{"compound": "Pca2_1 Hf0.5Zr0.5O2 (001) slab in vacuum (6 cation layers)", "system": "polar axis c, Hf and Zr in alternate planes, with 4 H2O taken up on each face per 26 Å² cell, faces named by its polarization as cut", "method": "PBEsol on r2SCAN+rVV10 geometries", "remark": "the same calculation in r2SCAN+rVV10 missed its lab check; the film left that phase as it relaxed, and what it became depends on the search; rough, as the bare film leaves this phase", "total-energy change on adsorption per H2O added to the pristine slab (negative if stabilizing) [eV]": -1.090}
{"compound": "Pca2_1 HfO2 (011) slab in vacuum (8 cation layers)", "system": "polar axis c, with 3 HF taken up on each face per 37 Å² cell", "method": "LDA on r2SCAN+rVV10 geometries", "remark": "not checked against measurements; includes the effect of the field from its faces' net charge; rough, as the bare film leaves this phase", "total-energy change on adsorption per HF added to the pristine slab (negative if stabilizing) [eV]": -1.953}
{"compound": "Pca2_1 ZrO2 (001) slab in vacuum (6 cation layers)", "system": "polar axis c, with 1 × (OH⁻ added on the positive face and H⁺ added on the negative face) per 27 Å² cell", "method": "r2SCAN on r2SCAN+rVV10 geometries", "remark": "not checked against measurements; rough, as the bare film leaves this phase", "energy of reaction of the pristine film with H2O, per charge pair formed on its faces (negative if exothermic) [eV]": -1.198}
{"compound": "(0001) slab in vacuum with 3 cation layers cleaved from bulk wurtzite GaN (space group P6_3mc)", "system": "2×2 cell, with 3 × (OH⁻ added on the positive face and H⁺ added on the negative face) per 35 Å² cell", "method": "r2SCAN+rVV10", "remark": "not checked against measurements; rough, as the bare film leaves this phase", "energy of reaction of the pristine film with H2O, per charge pair formed on its faces (negative if exothermic) [eV]": -2.649}
{"compound": "(0001) slab in vacuum with 3 cation layers cleaved from bulk wurtzite AlN (space group P6_3mc)", "system": "2×2 cell, with 3 × (OH⁻ added on the positive face and H⁺ added on the negative face) per 33 Å² cell", "method": "PBEsol on r2SCAN+rVV10 geometries", "remark": "not checked against measurements; rough, as the bare film leaves this phase", "energy of reaction of the pristine film with H2O, per charge pair formed on its faces (negative if exothermic) [eV]": -2.744}